Computed values

Q: What does r2SCAN with HSE06 band edges give for a Ru interstitial in rhombohedral yttrium oxyfluoride (space group R-3m) (remark: a lower state may be missing; such peaks were too low in GaN)?
A: The vertical emission energy for radiative hole capture by the +1 state is 2.47 eV.

Task: estimate the r2SCAN with HSE06 band edges result for substitutional Cr on the Al site in aluminum arsenide (remark: such peaks were too low in GaN; this method missed its lab check on levels).
Answer: vertical emission energy for radiative hole capture by the -1 state 1.15 eV

Q: What does r2SCAN+rVV10 with HSE06 band edges give for substitutional Zr on the Mo site in 2H-molybdenum disulfide (space group P6₃/mmc) (remark: such peaks were too low in GaN)?
A: The vertical emission energy for radiative hole capture by the -2 state is 0.78 eV.

Q: What does r2SCAN+rVV10 with HSE06 band edges give for Ge on W's site in 2H-WSe2 (space group P63/mmc) (remark: such peaks were too low in GaN)?
A: The vertical emission energy for radiative hole capture by the -2 state is 0.81 eV.

Q: What does r2SCAN with HSE06 band edges + a polaron self-interaction correction give for substitutional Ca on the In site in monoclinic InAl₇N₈ (space group Cm) (an ordered alloy) (remark: such peaks were too low in GaN; this method missed its lab check on levels)?
A: The Eem (radiative e⁻ capture, initial charge 0) is 2.32 eV.

Q: What does r2SCAN+rVV10 with HSE06 band edges give for substitutional Zr on the Mo site in alpha-molybdenum ditelluride (remark: such peaks were too low in GaN)?
A: The vertical emission energy for radiative hole capture by the -2 state is 0.62 eV.

Task: estimate the r2SCAN with HSE06 band edges result for substitutional Mn on the Hf site in polar orthorhombic hafnium oxide (space group Pca2₁) (remark: such peaks were too low in GaN; this method missed its lab check on levels).
Answer: Eem (radiative e⁻ capture, initial charge -1) 1.69 eV

Task: estimate the r2SCAN+rVV10 with HSE06 band edges result for interstitial Ni in 2H-MoSe2 (space group P63/mmc) (remark: a lower state may be missing; such peaks were too low in GaN).
Answer: Eem (radiative e⁻ capture, initial charge +1) 1.15 eV

Q: What does r2SCAN with HSE06 band edges give for substitutional As on the Mg site in rutile magnesium fluoride (remark: such peaks were too low in GaN)?
A: The vertical emission energy for radiative hole capture by the 0 state is 3.86 eV.

Q: What does r2SCAN with HSE06 band edges + a polaron self-interaction correction give for Be on Ga's site in ZnInGaO4 (space group R3m) (remark: such peaks were too low in GaN; this method missed its lab check on levels)?
A: The Eem (radiative e⁻ capture, initial charge 0) is 0.65 eV.

Task: estimate the r2SCAN with HSE06 band edges + a polaron self-interaction correction result for substitutional Be on the Ga site in monoclinic GaAl₇N₈ (space group Cm) (an ordered alloy) (remark: such peaks were too low in GaN; this method missed its lab check on levels).
Answer: Eem (radiative e⁻ capture, initial charge 0) 2.89 eV

Q: What does r2SCAN with HSE06 band edges give for interstitial As in Al7BN8 (space group Cm) (an ordered alloy) (remark: a lower state may be missing; such peaks were too low in GaN)?
A: The Eem (radiative e⁻ capture, initial charge +2) is 1.66 eV.

Q: What does r2SCAN with HSE06 band edges give for substitutional Sb on the Sc site in cubic scandium oxide (on the 8a site with 6 O neighbours at a mean 2.12 Å) (remark: such peaks were too low in GaN)?
A: The vertical emission energy for radiative hole capture by the 0 state is 1.84 eV.

Q: What does r2SCAN with HSE06 band edges give for a Cu interstitial in α-quartz germanium dioxide (remark: a lower state may be missing; an unsure finite-size correction; such peaks were too low in GaN)?
A: The Eem (radiative e⁻ capture, initial charge +2) is 2.14 eV.

Q: What does r2SCAN with HSE06 band edges give for substitutional P on the O site in α-quartz silica (space group P3₂21) (remark: such peaks were too low in GaN; this method missed its lab check on levels)?
A: The vertical emission energy for radiative hole capture by the -1 state is 4.00 eV.

Task: estimate the r2SCAN with HSE06 band edges result for substitutional As on the Ta site in LiNbO3-type lithium tantalate (remark: such peaks were too low in GaN).
Answer: vertical emission energy for radiative hole capture by the -2 state 2.32 eV

Task: estimate the r2SCAN with HSE06 band edges result for Ni on Sn's site in rutile SnO2 (space group P42/mnm) (remark: such peaks were too low in GaN; this method missed its lab check on levels).
Answer: vertical emission energy for radiative hole capture by the -1 state 1.35 eV

Q: What does r2SCAN with HSE06 band edges + a polaron self-interaction correction give for H on O's site in HfZrO4 (space group Cmmm) (on the 4g site with 1 Hf + 2 Zr neighbours at a mean 2.10 Å) (remark: the carriers may be the host's own; such peaks were too low in GaN; this method missed its lab check on levels)?
A: The vertical emission energy for radiative hole capture by the 0 state is 3.54 eV.

Task: estimate the r2SCAN with HSE06 band edges result for substitutional C on the B site in cubic boron arsenide (space group F-43m) (remark: such peaks were too low in GaN; this method missed its lab check on levels).
Answer: vertical emission energy for radiative hole capture by the 0 state 1.40 eV

Task: estimate the r2SCAN with HSE06 band edges result for substitutional Co on the Ge site in tetragonal GeSi₃ (space group P-4m2) (an ordered alloy) (remark: such peaks were too low in GaN; this method missed its lab check on levels).
Answer: vertical emission energy for radiative hole capture by the -1 state 0.53 eV

Q: What does r2SCAN+rVV10 with HSE06 band edges give for a Pt interstitial in indium phosphide (remark: a lower state may be missing; such peaks were too low in GaN)?
A: The Eem (radiative e⁻ capture, initial charge +1) is 0.78 eV.

Task: estimate the r2SCAN with HSE06 band edges result for a Mg interstitial in c-boron nitride (remark: a lower state may be missing; such peaks were too low in GaN).
Answer: vertical emission energy for radiative hole capture by the +1 state 2.30 eV

Task: estimate the r2SCAN with HSE06 band edges result for substitutional C on the O site in corundum-type gallium oxide (remark: such peaks were too low in GaN).
Answer: vertical emission energy for radiative hole capture by the +2 state 1.34 eV

Task: estimate the r2SCAN with HSE06 band edges result for Ta on Hf's site in HfSiO4 (space group I41/amd) (remark: such peaks were too low in GaN; this method missed its lab check on levels).
Answer: vertical emission energy for radiative hole capture by the 0 state 3.90 eV